First-principles data

PET-OMAD-S (machine-learned potential) run on hexagonal Hf4AlSnC2 in P-6m2, no. 187 finished: V/N = 16.6 Å³ per atom
HSE06 run on orthorhombic V2BC in Amm2, no. 38 finished: computed electronic band gap = 0.00 eV
PBEsol run on orthorhombic ordered MgS0.6Se0.2Te0.2 in Imm2, no. 44 finished: B0 = 50 GPa
PBEsol run on cubic NiSn2 in Fm-3m, no. 225 finished: V/N = 19.8 Å³ per atom
HSE06 run on trigonal NiAuPb2 in P-3m1, no. 164, -1.2% biaxial strain in the (10-10) plane finished: computed electronic band gap = 0.00 eV
r2SCAN+D3(BJ) run on rhombohedral SiSTe in R-3m, no. 166, -1.5% biaxial strain in the (0001) plane finished: a = 3.461 Å, lattice parameter c = 38.15 Å, ρ = 4.728 g/cc, mean NN distance = 2.455 Å, shortest Si–X distance (X in the first shell) = 2.355 Å, longest Si–neighbour distance in the first coordination sphere = 2.355 Å
PET-OMAD-S (machine-learned potential) run on trigonal CMo2 in P-3m1, no. 164 finished: V/N = 12.3 Å³ per atom
DD-r2SCANH run on monoclinic SrZn2F6 in C2/m, no. 12 finished: computed electronic band gap = 10.65 eV
SevenNet-0 (machine-learned potential) run on tetragonal Ir5Ni in P4/mmm, no. 123, +2% biaxial strain in the (110) plane finished: lowest Γ-point phonon frequency excluding acoustic modes (imaginary reported as negative) = 11.00 cm⁻¹
rMS-RPBEl run on monoclinic ordered AlP0.375As0.5Sb0.125 in Pm, no. 6 finished: E_f = -0.51 eV/atom
r2SCAN run on tetragonal RuAl2 in I4/mmm, no. 139, +0.75% uniaxial strain along [001] (remark: without LO-TO splitting) finished: highest Γ-point phonon frequency = 452 cm⁻¹
PBEsol run on MgZrO3 in R32 finished: V/N = 12.4 Å³ per atom
PBEsol run on Ga2Si2O7 in Fd-3m, on the lattice of In2Si2O7 finished: lowest Γ-point phonon frequency excluding acoustic modes (imaginary reported as negative) = -146.5 cm⁻¹
r2SCAN-L run on Ta2TiSi3C6 in P3m1 finished: DOS near EF (about ±0.4 eV) = 0.303 states/eV per atom
r2SCAN run on trigonal Al2NP in P3m1, no. 156, at 3 GPa finished: a = 3.444 Å, lattice parameter c = 17.07 Å, ρ = 2.812 g/cc, mean NN distance = 2.021 Å, shortest P–X distance (X in the first shell) = 2.226 Å, longest P–neighbour distance in the first coordination sphere = 2.346 Å
r2SCAN run on tetragonal Co2NiRu5 in I4/mmm, no. 139 finished: DOS near EF (about ±0.4 eV) = 1.208 states/eV per atom, DOS spin polarization near EF = -1.94 %, highest phonon frequency at q = 0 for the cell used in the calculation = 240.6 cm⁻¹, maximum site-projected spin moment = 1.617 Bohr magnetons, enthalpy of mixing ΔH_mix from the P4/mmm end members CoNi3 and CoRu3 = 19.77 meV/atom
SOGGA run on tetragonal Ga4As2BiP in I-4, no. 82 finished: highest phonon frequency at q = 0 for the cell used in the calculation = 330.0 cm⁻¹, enthalpy of mixing ΔH_mix from the I-42d end members Ga2AsBi and Ga2AsP = 34.22 meV/atom
PBEsol run on hexagonal Ca3NBi in P63/mmc, no. 194 finished: lowest Γ-point phonon frequency excluding acoustic modes (imaginary reported as negative) = 50.42 cm⁻¹
PBEsol run on Ba2ZnO2Br2 in C2/m, on the lattice of Sr2ZnO2Br2 (remark: without LO-TO splitting) finished: highest Γ-point phonon frequency = 718 cm⁻¹
r2SCAN+D3(BJ) run on monoclinic Rb4H4TeS3 in Cm, no. 8 finished: E_f = -0.75 eV/atom
PBEsol run on TiMoN in P4/nmm finished: lowest Γ-point phonon frequency excluding acoustic modes (imaginary reported as negative) = 136.4 cm⁻¹
r2SCAN run on VCu2 in Cmcm finished: DOS near EF (about ±0.4 eV) = 0.750 states/eV per atom, highest phonon frequency at q = 0 for the cell used in the calculation = 299.3 cm⁻¹
r2SCAN run on PtCu2 in C2/m finished: V/N = 12.9 Å³ per atom
HSE06 run on orthorhombic Nb2W2C3 in Imm2, no. 44 (remark: doubtful: it includes the strain energy of another functional's geometry) finished: E_f = -0.29 eV/atom
HSE12s run on tetragonal TiPtAg in I4mm, no. 107 finished: B0 = 160 GPa
M06-2X run on triclinic PdSe2Br6 in P-1, no. 2, at 1 GPa finished: computed minimum direct energy gap = 4.837 eV
HSE06 run on CuAsS in P-3m1, on the lattice of CuAsSe finished: computed electronic band gap = 0.00 eV
GAM run on trigonal Ca3Cd2Cu2As4 in P-3m1, no. 164 finished: V/N = 23.3 Å³ per atom
PBEsol+DMFT run on orthorhombic MgNiZn in Imma, no. 74 finished: maximum PM-phase persistent d-shell moment = 0.045 Bohr magnetons, largest instantaneous d-shell magnetic moment = 0.891 Bohr magnetons, mass enhancement factor = 1.163
r2SCAN run on monoclinic ordered PbS0.25Se0.5Te0.25 in P2/m, no. 10, -1.6% biaxial strain in the (001) plane finished: longest S–neighbour distance in the first coordination sphere = 3.063 Å, strain along the (001) plane normal = 1.663 %
PBEsol run on 1:2 ordered perovskite Ba3CaTa2O9, +1.5% shear strain between [1-100] and [11-20] finished: elastic strain energy = 0.820 meV/atom, shearing stress (τ) = 1.210 GPa
HISS run on monoclinic ordered HgS0.25Se0.75 in Pm, no. 6 finished: directionally averaged hole effective mass (harmonic mean) = 0.095 m₀